DFT results

Within r²SCAN+rVV10, tetragonal SnAl2Te4 (space group No. 85) is found to have a magnetic moment per atom of 0.00 μ_B/atom.
rhombohedral Ac2SiI2 (space group No. 166) was studied in r²SCAN+D4, where its E_form equals -1.34 eV per atom.
Within r2SCAN, orthorhombic PbCuSc (space group No. 62) is found to have a magnetic moment per atom of 0.00 μ_B/atom.
cubic ZnCd3S4 (space group No. 215) was studied in r²SCANh, where its magnetic moment per atom equals 0.00 μ_B/atom.
Within HSE06, hexagonal Ba3Hf3O12B2 (space group No. 189) is found to have a calculated E_gap of 5.30 eV.
Experimentally, OsP4 (h, triclinic, P-1) has a band gap of 0.6 eV (powder, 450 to 500 K, thermal gap, twice the resistivity activation energy, resistivity vs temperature). Within HSE06, orthorhombic osmium tetraphosphide (space group No. 20) is found to have a calculated smallest valence-to-conduction band separation at the same k-point of 1.78 eV.
Within r2SCAN, Sc2Pt3Zn (space group P4/nmm) is found to have a magnetic moment per atom of 0.00 μ_B/atom.
Within r2SCAN, hexagonal BaCdC2O6 (space group No. 176) is found to have a theoretical density of 4.41 g/cc and a cohesive energy (E_coh) of 5.49 eV per atom.
Within r²SCAN+rVV10, orthorhombic PtAgAsS2 (space group No. 36) is found to have a magnetic moment per atom of 0.00 μ_B/atom.
Within HSE06, Ba5Ga4Se10 (space group Fmm2) is found to have a calculated smallest valence-to-conduction band separation at the same k-point of 2.85 eV.
Within r²SCAN+rVV10, tetragonal CrMnKTe2 (space group No. 131) is found to have a theoretical density of 4.75 g/cc, an energy relative to competing phases of 24 meV per atom and a cohesive energy (E_coh) of 3.35 eV per atom.
Within r²SCAN+rVV10, inverse spinel Ga2FeO4 (space group No. 74) is found to have a shear modulus of 73 GPa and an elastic modulus (E) of 195 GPa.
monoclinic CsLi2O3H3 (space group No. 11) was studied in r2SCAN, where its E_form equals -1.58 eV per atom.
Within r²SCAN+rVV10, rhombohedral Bi8Mg8Gd3 (space group No. 166) is found to have a calculated E_gap of 0.00 eV.
cubic Mg4Se3 (space group No. 215) was studied in r²SCAN, averaged at 300 K, where its average hole effective mass equals 0.50 mₑ.
Within PBEsol, hexagonal Ni6Si2B (space group No. 189) is found to have a magnetic moment per atom of 0.00 μ_B/atom.
Within PBE, orthorhombic AlNbB (space group No. 63) is found to have a theoretical density of 5.67 g/cc, an energy relative to competing phases of 80 meV per atom, a cohesive energy (E_coh) of 6.10 eV per atom and a N(EF) of 0.43 per eV per atom.
Within r²SCAN+rVV10, LaRuAsO (space group P4/nmm) is found to have a volume per atom of 18.0 A^3/atom.
cubic AuK2I (space group No. 225) was studied in r²SCAN+rVV10, where its magnetic moment per atom equals 0.00 μ_B/atom.
As measured, Sb (R-3m) has a density of 6.6 g/cm³ (rhombohedral) and a cohesive energy of 262 kJ/mol (heat of atomization). Within PBE, rhombohedral antimony is found to have a theoretical density of 6.34 g/cc, an energy relative to competing phases of -5 meV per atom, a cohesive energy (E_coh) of 2.70 eV per atom and a N(EF) of 0.09 per eV per atom.
tetragonal Au2CsAs (space group No. 92) was studied in r2SCAN, where its E_form equals -0.43 eV per atom.
Within r²SCAN+D4, monoclinic PH6N (space group No. 8) is found to have a magnetic moment per atom of 0.00 μ_B/atom.
tetragonal AgSrSF (space group No. 129) was studied in HSEsol, where its volume per atom equals 18.2 A^3/atom.
Within r²SCAN+rVV10, orthorhombic Th2LaPS4 (space group No. 62) is found to have an E_form of -2.17 eV per atom.
Within r²SCAN+rVV10, monoclinic Ba3Sn2O9H4 (space group No. 12) is found to have a volume per atom of 11.7 A^3/atom.
rhombohedral TiSiF6 (space group No. 148) was studied in r²SCAN+U, where its volume per atom equals 12.1 A^3/atom.
hexagonal Al3CuHf2 (space group No. 194) was studied in r2SCAN, where its maximum local magnetic moment equals 0.35 Bohr magnetons, its volume magnetization μ0M equals 0.14 T, its Fermi-level spin polarization magnitude equals 12 % and its energy of the lowest non-ferromagnetic order relative to the ferromagnetic state equals 11 meV per magnetic atom.
InThF7 (space group C2) was studied in HSE06, where its volume per atom equals 15.0 A^3/atom.
Within HSE06, monoclinic ThCO6Te (space group No. 14) is found to have a calculated E_gap of 5.39 eV.
rhombohedral Ag3Ba3Sb2As (space group No. 155) was studied in r2SCAN, where its theoretical density equals 6.33 g/cc, its energy relative to competing phases equals 37 meV per atom and its cohesive energy (E_coh) equals 3.42 eV per atom.
Within LDA, orthorhombic AlHgBa (space group No. 62) is found to have a volume per atom of 26.0 A^3/atom.
rhombohedral WHo6O12 (space group No. 148) was studied in PBE (remark: 4f levels left out), where its calculated smallest valence-to-conduction band separation at the same k-point equals 3.09 eV.